According to PBEsol, TiS₂ (110) (space group Pca2₁, No. 29) (12.7 Å film) has an electron affinity of 4.99 eV.